Simulation summary

formula & system & theory & remark & result \\
\hline
amorphous In-Ga-Zn oxide (In:Ga:Zn = 4:1:1) & In atom (bonded to 6 O at 2.11 to 2.29 Å), defect-free, quenched sample 2 & r2SCAN with semicore states & such values missed their lab check, which had only other elements; a learned potential made the glass & ¹¹⁵In quadrupolar coupling constant C_Q -126 MHz \\
amorphous In-Ga-Zn-O (In:Ga:Zn = 10:1:1) & In atom (bonded to 6 O; 3.84 Å from the defect) at an O vacancy (charge +2; the missing O was bonded to 3 In and 1 Zn; nearest metals Zn at 2.3 Å, In at 2.3 Å, In at 2.4 Å, In at 2.7 Å and Zn at 3.1 Å) & LAK on r2SCAN geometries & such values missed their lab check, which had only other elements; a learned potential made the glass & ¹¹⁵In quadrupolar coupling constant C_Q -245 MHz \\
amorphous In-Ga oxide (In:Ga = 1:1) & In atom (bonded to 5 O and 1 H; to 6 O without the defect; 2.13 Å from the defect) at an O vacancy holding one H (charge +1; as H on metal; the missing O was bonded to 1 In and 2 Ga; nearest metals Ga at 1.8 Å, Ga at 2.2 Å, In at 2.5 Å, Ga at 2.8 Å and In at 3.6 Å) & LAK on r2SCAN geometries & such values missed their lab check, which had only other elements; a learned potential made the glass & ¹¹⁵In quadrupolar coupling constant C_Q 244 MHz \\
In-Zn-O in the amorphous phase (In:Zn at. ratio 5:1) & In atom (bonded to 5 O; 3.23 Å from the defect) at an O vacancy holding two H (charge +2; as one H on metal and a hydroxyl; the missing O was bonded to 3 In; nearest metals In at 2.1 Å, In at 2.1 Å, In at 2.3 Å, In at 3.4 Å and In at 3.6 Å) & HSE06 on r2SCAN geometries & such values missed their lab check, which had only other elements; a learned potential made the glass; includes a lasting rearrangement of the glass & ¹¹⁵In quadrupolar coupling constant C_Q 161 MHz \\
amorphous In-Zn oxide (In:Zn = 1:5) & In atom (bonded to 6 O; 3.72 Å from the defect) at an O vacancy holding one H (charge +1; as H on metal; the missing O was bonded to 4 Zn; nearest metals Zn at 1.8 Å, Zn at 1.8 Å, Zn at 2.4 Å, Zn at 2.9 Å and Zn at 3.1 Å) & HSE06 on r2SCAN geometries & such values missed their lab check, which had only other elements; a learned potential made the glass & ¹¹⁵In quadrupolar coupling constant C_Q 199 MHz \\
amorphous In-Ga-Zn-O (In:Ga:Zn = 2:1:1) & In atom (bonded to 5 O at 2.08 to 2.17 Å), non-defective cell, melt-quench realization 1 & r2SCAN with semicore states & such values missed their lab check, which had only other elements; a learned potential made the glass & ¹¹⁵In quadrupolar coupling constant C_Q 135 MHz \\
amorphous In-Ga-Zn-O (In:Ga:Zn = 4:2:3) & In atom (with a share of the trapped electrons; neighbours O at 2.05, 2.18, 2.25, 2.29 and 2.35 Å; nearest metal In at 2.99 Å; 1.94 Å from the defect) at an O vacancy (charge 0; the missing O was bonded to 3 In and 1 Zn; nearest metals In at 1.9 Å, In at 2.2 Å, Zn at 2.3 Å, In at 2.3 Å and Zn at 3.2 Å) & HSE06 on r2SCAN geometries & such values missed their lab check, which had only other elements; a learned potential made the glass; it may ionize in a larger cell & ¹¹⁵In quadrupolar coupling constant C_Q -237 MHz; electric field gradient asymmetry parameter 0.66 \\
In-Ga-O in the amorphous phase (In:Ga at. ratio 3:1) & In atom (bonded to 6 O at 2.06 to 2.55 Å), non-defective cell, melt-quench realization 3 & LAK on r2SCAN geometries & such values missed their lab check, which had only other elements; a learned potential made the glass & ¹¹⁵In quadrupolar coupling constant C_Q -321 MHz \\
non-crystalline InGaZnO4 & In atom (bonded to 5 O; to 6 O without the defect; 3.43 Å from the defect) (the higher in coupling of 2 such) at interstitial H (charge -1; as a hydroxyl; nearest metals Zn at 2.4 Å, Zn at 2.4 Å, Zn at 2.4 Å, Zn at 2.9 Å and Zn at 3.0 Å) & LAK on r2SCAN geometries & such values missed their lab check, which had only other elements; a learned potential made the glass; metals trap two of the electrons, and in HSE06 such forms are almost never as stable as charge +1; includes a lasting rearrangement of the glass & ¹¹⁵In quadrupolar coupling constant C_Q 267 MHz \\
In-Zn-O in the amorphous phase (In:Zn at. ratio 1:2) & In atom (with a share of the trapped electrons; neighbours O at 2.10, 2.30 and 2.33 Å; nearest metal Zn at 2.58 Å; 3.13 Å from the defect) at interstitial H (charge -1; as a hydroxyl; nearest metals Zn at 2.3 Å, Zn at 2.4 Å, Zn at 2.5 Å, In at 2.8 Å and Zn at 3.0 Å) & HSE06 on r2SCAN geometries & such values missed their lab check, which had only other elements; a learned potential made the glass; metals trap two of the electrons, and in HSE06 such forms are almost never as stable as charge +1 & ¹¹⁵In quadrupolar coupling constant C_Q -527 MHz; electric field gradient asymmetry parameter 0.36 \\
amorphous In-Ga-Zn-O (In:Ga:Zn = 3:1:2) & In atom (neighbours O at 2.05, 2.13, 2.19 and 2.26 Å; H at 1.82 Å; nearest metal In at 3.03 Å; 1.82 Å from the defect) at an O vacancy holding one H (charge +1; as H on metal; the missing O was bonded to 3 In and 1 Ga; nearest metals In at 2.0 Å, In at 2.2 Å, In at 2.3 Å, Ga at 2.8 Å and Zn at 3.2 Å) & r²SCAN & such values missed their lab check, which had only other elements; a learned potential made the glass & ¹¹⁵In quadrupolar coupling constant C_Q -214 MHz; electric field gradient asymmetry parameter 0.21 \\
In-Zn-O in the amorphous phase (In:Zn at. ratio 1:3) & In atom (bonded to 5 O; to 6 O without the defect; 2.62 Å from the defect) at an O vacancy (charge 0; the missing O was bonded to 2 In and 2 Zn; nearest metals Zn at 1.6 Å, In at 2.0 Å, Zn at 2.2 Å, In at 2.6 Å and Zn at 2.7 Å) & HSE06 on r2SCAN geometries & such values missed their lab check, which had only other elements; a learned potential made the glass; it may ionize in a larger cell & ¹¹⁵In quadrupolar coupling constant C_Q 333 MHz \\
non-crystalline In2O3 & In atom (bonded to 5 O at 2.02 to 2.16 Å), non-defective cell, melt-quench realization 3 & LAK on r2SCAN geometries & such values missed their lab check, which had only other elements; a learned potential made the glass & ¹¹⁵In quadrupolar coupling constant C_Q -88 MHz \\
amorphous In-Ga-Zn-O (In:Ga:Zn = 5:1:6) & In atom (bonded to 5 O; 3.55 Å from the defect) at interstitial H (charge +1; as a hydroxyl; nearest metals In at 2.6 Å, In at 2.6 Å, In at 2.7 Å, In at 2.8 Å and Zn at 3.5 Å) & r²SCAN & such values missed their lab check, which had only other elements; a learned potential made the glass; includes a lasting rearrangement of the glass & ¹¹⁵In quadrupolar coupling constant C_Q 229 MHz; electric field gradient asymmetry parameter 0.30 \\
amorphous In-Ga-Zn-O (In:Ga:Zn = 3:2:1) & In atom (with a share of the trapped electrons; neighbours O at 2.16, 2.18, 2.20, 2.22 and 2.33 Å; nearest metal Zn at 3.13 Å; 1.8 Å from the defect) at an O vacancy (charge 0; the missing O was bonded to 2 In and 1 Ga; nearest metals In at 1.7 Å, In at 1.8 Å, Ga at 2.4 Å, In at 3.0 Å and Ga at 3.4 Å) & LAK on r2SCAN geometries & such values missed their lab check, which had only other elements; a learned potential made the glass & ¹¹⁵In quadrupolar coupling constant C_Q -142 MHz; electric field gradient asymmetry parameter 0.65 \\
amorphous In-Ga-Zn oxide (In:Ga:Zn = 2:3:1) & In atom (bonded to 6 O; 3.57 Å from the defect) at an O vacancy holding one H (charge +1; as H on metal; the missing O was bonded to 1 In and 2 Ga; nearest metals Ga at 2.0 Å, In at 2.0 Å, Ga at 2.4 Å, Ga at 3.5 Å and Zn at 3.5 Å) & r²SCAN & such values missed their lab check, which had only other elements; a learned potential made the glass; the sign means little, as η is near 1 & ¹¹⁵In quadrupolar coupling constant C_Q -113 MHz; electric field gradient asymmetry parameter 0.92 \\
amorphous In-Zn oxide (In:Zn = 2:1) & In atom (bonded to 5 O at 2.12 to 2.20 Å), defect-free, quenched sample 1 & r2SCAN with semicore states & such values missed their lab check, which had only other elements; a learned potential made the glass & ¹¹⁵In quadrupolar coupling constant C_Q 269 MHz \\
In-Ga-O in the amorphous phase (In:Ga at. ratio 2:1) & In atom (bonded to 6 O; 3.58 Å from the defect) at interstitial H (charge -1; as H on metal; nearest metals In at 1.8 Å, In at 2.2 Å, Ga at 2.3 Å, In at 2.6 Å and Ga at 3.5 Å) & HSE06 on r2SCAN geometries & such values missed their lab check, which had only other elements; a learned potential made the glass; usually not the lowest form at this charge & ¹¹⁵In quadrupolar coupling constant C_Q 103 MHz \\
amorphous In-Ga-Zn-O (In:Ga:Zn = 5:1:3) & In atom (bonded to 6 O; 3.24 Å from the defect) at an O vacancy holding one H (charge +1; as H on metal; the missing O was bonded to 3 In and 1 Ga; nearest metals Ga at 1.8 Å, In at 2.2 Å, In at 2.3 Å, In at 2.3 Å and In at 3.4 Å) & HSE06 on r2SCAN geometries & such values missed their lab check, which had only other elements; a learned potential made the glass & ¹¹⁵In quadrupolar coupling constant C_Q 265 MHz \\
amorphous In-Ga-Zn-O (In:Ga:Zn = 2:1:2) & In atom (with a share of the trapped electrons; neighbours O at 2.04, 2.18 and 2.19 Å; nearest metal Zn at 2.56 Å; 1.87 Å from the defect) at an O vacancy (charge 0; the missing O was bonded to 2 In and 2 Zn; nearest metals Zn at 1.8 Å, In at 1.9 Å, Zn at 2.2 Å, In at 2.5 Å and In at 2.9 Å) & HSE06 on r2SCAN geometries & such values missed their lab check, which had only other elements; a learned potential made the glass; it may ionize in a larger cell & ¹¹⁵In quadrupolar coupling constant C_Q -324 MHz; electric field gradient asymmetry parameter 0.53 \\
amorphous In-Ga-Zn oxide (In:Ga:Zn = 1:3:2) & In atom (neighbours O at 2.12, 2.15, 2.16, 2.24, 2.29 and 2.32 Å; nearest metal Ga at 3.02 Å; 2.46 Å from the defect) at interstitial H (charge +1; as a hydroxyl; nearest metals Zn at 2.4 Å, In at 2.5 Å, In at 2.8 Å, Ga at 2.9 Å and Zn at 2.9 Å) & LAK on r2SCAN geometries & such values missed their lab check, which had only other elements; a learned potential made the glass & ¹¹⁵In quadrupolar coupling constant C_Q 174 MHz; electric field gradient asymmetry parameter 0.87 \\
amorphous In-Ga-Zn-O (In:Ga:Zn = 1:1:2) & In atom (bonded to 5 O and 1 H; to 5 O without the defect; 2.05 Å from the defect) at interstitial H (charge -1; as H on metal; nearest metals Zn at 1.7 Å, In at 2.1 Å, Zn at 2.3 Å, Ga at 2.6 Å and In at 3.2 Å) & HSE06 on r2SCAN geometries & such values missed their lab check, which had only other elements; a learned potential made the glass; usually not the lowest form at this charge & ¹¹⁵In quadrupolar coupling constant C_Q -246 MHz \\
amorphous In-Ga-Zn-O (In:Ga:Zn = 1:3:6) & In atom (bonded to 5 O; 3.06 Å from the defect) at interstitial H (charge -1; as H on metal; nearest metals Zn at 1.6 Å, Zn at 1.7 Å, Ga at 2.3 Å, Zn at 2.8 Å and In at 3.1 Å) & r²SCAN & such values missed their lab check, which had only other elements; a learned potential made the glass; usually not the lowest form at this charge & ¹¹⁵In quadrupolar coupling constant C_Q -144 MHz; electric field gradient asymmetry parameter 0.69 \\